We ran r2SCAN meta-GGA on an O atom (bonded to 2 Ga and 1 Zn at 1.84 to 1.98 Å) in InGaZnO4 (amorphous, low density, 5.24 g/cm³) (sample 2, generated by quenching, no defect introduced) (remark: such values missed their lab check; a learned potential made the glass) and found that its ¹⁷O C_Q is 5.71 MHz and its ηQ is 0.38.